Calculated properties

When B_i migration in nickel monosilicide (Pnma) is calculated with PBEsol on rescaled r²SCAN geometries (remark: not checked against measurements; the barrier for three-dimensional diffusion is at rougher settings; one hop wasn't confirmed by a DFT saddle, so a barrier may be higher), the E_m (3D diffusion, without ZPE) is 1.20 eV and the activation energy for three-dimensional migration including r2SCAN zero-point energy is 1.19 eV. When I_i migration in OsAl (Pm-3m) (host Al pushed off its site and replaced by I in the relaxed initial state) is calculated with RPBE on rescaled r²SCAN geometries (remark: not checked against measurements; the lowest interstitial has a host atom off its site, which may take a high barrier to reach; the small cell strains the interstitial, raising its energy; the small cell strains the saddle, raising its energy; reaching this path from the most stable site may cost more), the E_m (3D diffusion, without ZPE) is 0.91 eV and the activation energy for three-dimensional migration including r2SCAN zero-point energy is 0.91 eV. When Cl_i migration in tantalum hemicarbide (P-3m1) (host C pushed off its site and replaced by Cl in the relaxed initial state) is calculated with r2SCAN meta-GGA (remark: not checked against measurements; the lowest interstitial has a host atom off its site, which may take a high barrier to reach; in the undisturbed crystal it would dissolve less, bind to vacancies more strongly and perhaps move faster; one hop wasn't confirmed by a DFT saddle, so a barrier may be higher; reaching this path from the most stable site may cost more), the E_m (3D diffusion, without ZPE) is 3.70 eV and the 3D migration energy barrier E_m with zero-point correction is 3.69 eV. When He_i migration in trinickel aluminide (Pm-3m) is calculated with RPBE on rescaled r²SCAN geometries (remark: not checked against measurements; run without spin, though r2SCAN would give the crystal moments), the E_m (3D diffusion, without ZPE) is 0.54 eV and the activation energy for three-dimensional migration including r2SCAN zero-point energy is 0.55 eV. When Br migration by the interstitial mechanism in TaN (P-62m) (at rest Br takes a site of N and pushes that atom out) is calculated with PBEsol on rescaled r²SCAN geometries (remark: not checked against measurements; the small cell strains the interstitial, raising its energy; the small cell strains the saddle, raising its energy; a lower path may have been missed), the E_m (3D diffusion, without ZPE) is 4.73 eV and the activation energy for three-dimensional migration including r2SCAN zero-point energy is 4.72 eV. We ran PBEsol on rescaled r²SCAN geometries on S_i migration in molybdenum disilicide (I4/mmm) (remark: not checked against measurements) and found that its E_m (3D diffusion, without ZPE) is 1.20 eV and its activation energy for three-dimensional migration including r2SCAN zero-point energy is 1.16 eV. When He_i migration in ruthenium monosilicide (Pm-3m) is calculated with r²SCAN+rVV10 on rescaled r²SCAN geometries (remark: not checked against measurements; the barrier differs much at the rougher settings that chose the path), the E_m (3D diffusion, without ZPE) is 0.63 eV and the activation energy for three-dimensional migration including r2SCAN zero-point energy is 0.58 eV. We ran r²SCAN+rVV10 on rescaled r²SCAN geometries on N_i migration in molybdenum phosphide (P-6m2) (remark: not checked against measurements) and found that its E_m (3D diffusion, without ZPE) is 2.45 eV and its activation energy for three-dimensional migration including r2SCAN zero-point energy is 2.40 eV. When F migration by the interstitial mechanism in Ti2AlC (P63/mmc) is calculated with r2SCAN meta-GGA (remark: not checked against measurements), the E_m (3D diffusion, without ZPE) is 5.22 eV and the 3D migration energy barrier E_m with zero-point correction is 5.24 eV. We ran RPBE on rescaled r²SCAN geometries on S_i migration in zirconium nitride (Fm-3m) (host N pushed off its site and replaced by S in the relaxed initial state) (remark: not checked against measurements; the lowest interstitial has a host atom off its site, which may take a high barrier to reach; in the undisturbed crystal it would dissolve less, bind to vacancies much more strongly and perhaps move faster; the small cell strains the interstitial, raising its energy; the small cell strains the saddle, raising its energy; a lower path may have been missed) and found that its E_m (3D diffusion, without ZPE) is 3.05 eV and its activation energy for three-dimensional migration including r2SCAN zero-point energy is 3.04 eV. We ran RPBE on rescaled r²SCAN geometries on Cl_i migration in molybdenum mononitride (Pnma) (host N pushed off its site and replaced by Cl in the relaxed initial state) (remark: not checked against measurements; the small cell strains the interstitial, raising its energy; the small cell strains the saddle, raising its energy; an unconverged hop may be higher; a lower path may have been missed) and found that its E_m (3D diffusion, without ZPE) is 4.73 eV and its activation energy for three-dimensional migration including r2SCAN zero-point energy is 4.71 eV. When S_i migration in nickel (Fm-3m) (ferromagnetic state) is calculated with r²SCAN on rescaled RPBE geometries (remark: not checked against measurements; this functional tends to overestimate metals' moments), the E_m (3D diffusion, without ZPE) is 1.06 eV and the energy barrier to diffusion in 3D with zero-point vibrational energy from RPBE is 1.04 eV. We ran PBEsol on rescaled r²SCAN geometries on He migration by the interstitial mechanism in HfN (Fm-3m) (remark: not checked against measurements) and found that its E_m (3D diffusion, without ZPE) is 1.10 eV and its activation energy for three-dimensional migration including r2SCAN zero-point energy is 1.09 eV. We ran PBEsol on rescaled r²SCAN geometries on N_i migration in titanium diboride (P6/mmm) (remark: not checked against measurements; one hop wasn't confirmed by a DFT saddle, so a barrier may be higher; reaching this path from the most stable site may cost more) and found that its E_m (3D diffusion, without ZPE) is 0.63 eV and its activation energy for three-dimensional migration including r2SCAN zero-point energy is 0.60 eV. We ran PBEsol on rescaled r²SCAN geometries on He_i migration in nickel disilicide (Fm-3m) (via a kick-out step in which He replaces a lattice Si atom) (remark: not checked against measurements; a lower path may have been missed) and found that its E_m (3D diffusion, without ZPE) is 3.23 eV and its activation energy for three-dimensional migration including r2SCAN zero-point energy is 3.19 eV. We ran PBEsol on rescaled r²SCAN geometries on P migration by the interstitial mechanism in RhAl (Pm-3m) (remark: not checked against measurements; the small cell strains the interstitial, raising its energy; the small cell strains the saddle, raising its energy) and found that its E_m (3D diffusion, without ZPE) is 0.59 eV and its activation energy for three-dimensional migration including r2SCAN zero-point energy is 0.57 eV. When He_i migration in tungsten disilicide (I4/mmm) is calculated with r2SCAN meta-GGA (remark: not checked against measurements), the E_m (3D diffusion, without ZPE) is 1.44 eV and the 3D migration energy barrier E_m with zero-point correction is 1.42 eV. We ran RPBE on rescaled r²SCAN geometries on F migration by the interstitial mechanism in Nb (Im-3m) (remark: not checked against measurements) and found that its E_m (3D diffusion, without ZPE) is 0.46 eV and its activation energy for three-dimensional migration including r2SCAN zero-point energy is 0.46 eV. We ran PBEsol on rescaled r²SCAN geometries on B_i migration in Ru2Al3 (I4/mmm) (remark: not checked against measurements) and found that its E_m (3D diffusion, without ZPE) is 2.17 eV and its activation energy for three-dimensional migration including r2SCAN zero-point energy is 2.14 eV. When S_i migration in titanium monosilicide (Pnma) is calculated with r²SCAN+rVV10 on rescaled r²SCAN geometries (remark: not checked against measurements), the E_m (3D diffusion, without ZPE) is 2.28 eV and the activation energy for three-dimensional migration including r2SCAN zero-point energy is 2.27 eV.